Simulation summary

Q: What does RPBE give for a 2D slab of TaLuS2Se2 (biaxial strain ε∥ = +1%)?
A: The energy relative to the unstrained cell is 1.347 meV/atom and the mean in-plane stress, positive in tension is 0.684 N/m.